First-principles data

Te (space group Cmmm), (100) surface, 4.5 Å film / DFT-PBEsol (remark: doubtful) / density of electronic states g(E) within roughly 0.2 eV on either side of the Fermi level: 0.962 states/eV per atom
Ga₄TeSe₃ (space group P3m1, #156) / PBE+D3(BJ) / bulk modulus B: 30 GPa